We ran PET-MAD-S 1.6 (machine-learned potential) on the point defect Ge_C[0] (site 3 of 3) in Si6C5Ge [No. 25] (relative to the pure elements, supercell of 48 atoms) and found that its formation energy E_f is 3.39 eV.